First-principles data

LiHf4Ta14Re16Bi4 (P4/mmm, No. 123); DFT (r2SCAN); net spin moment 0.00 Bohr magnetons per atom
Cu2As2TeSe (Pmn2_1, No. 31); DFT (r2SCAN); net spin moment 0.00 Bohr magnetons per atom
Ca12PbO13 (I4/m, No. 87); hybrid DFT (HSE06); net spin moment 0.00 Bohr magnetons per atom
LaOI (I4/mmm); DFT (r2SCAN); net spin moment 0.00 Bohr magnetons per atom
W3S14 (P3, No. 143); HSE06+D3; net spin moment 0.00 Bohr magnetons per atom
AgCuAl2Te4 (I-4, No. 82); DFT (r2SCAN); net spin moment 0.00 Bohr magnetons per atom
Rb5Mn2O8(O2)2 (P-1); DFT (r2SCAN); net spin moment 0.00 Bohr magnetons per atom
Co3NiCu8 (P-3m1, No. 164); DFT (r2SCAN); net spin moment 0.00 Bohr magnetons per atom
Ir2Be2Zn (P4/mbm); DFT (r2SCAN); net spin moment 0.00 Bohr magnetons per atom
BaCa8La2Y2Hf16Cu6Te12Se (P4/mmm, No. 123); DFT (r2SCAN); net spin moment 0.00 Bohr magnetons per atom
ZnNiIn4Al4F30 (P-1, No. 2); r2SCAN+rVV10; net spin moment 0.00 Bohr magnetons per atom
ErNiSi (Pnma); DFT (r2SCAN) (remark: 4f moments left out); net spin moment 0.00 Bohr magnetons per atom
Ba3Pd2 (P6_3/mmc, No. 194); DFT (PBEsol); net spin moment 0.00 Bohr magnetons per atom
Zr2O (I4_1/amd, No. 141); DFT (r2SCAN); net spin moment 0.00 Bohr magnetons per atom
YCo (R-3m, No. 166); DFT (r2SCAN); net spin moment 0.00 Bohr magnetons per atom [measured: YCo (amorphous): saturation moment per atom 0.3 μB (film, 4.2 K)]
HoIrGe (Pnma, No. 62); DFT (r2SCAN) (remark: 4f moments left out); net spin moment 0.00 Bohr magnetons per atom